Simulation summary

| formula | space group | theory | density-of-states mass of conduction electrons [m₀] | conduction band effective density of states N_c at room temperature [per cm³] | CB1–CB2 separation [eV] | valence-band hole effective mass [m₀] | DOS effective mass m*_DOS (holes) [m₀] | N_v at room temperature [per cm³] |
|---|---|---|---|---|---|---|---|---|
| NaTlHgF6 | P4_2nm | r²SCAN | 0.50 | 9e+18 | 1.14 | 2.9 | 13 | 1.2e+21 |
| NaIn2PaSe4 | P2/m | r²SCAN+rVV10 | 5.9 | 3.6e+20 | 0.08 | 0.78 | 1.2 | 3.4e+19 |
| Na5AcO4 | C2/m | r²SCAN | 0.38 | 5.8e+18 | 2.13 | 1.8 | 11 | 9.2e+20 |
| RaCu2O4 | I4_1/a | r²SCAN | 22 | 2.5e+21 | 0.00 | 5.5 | 17 | 1.8e+21 |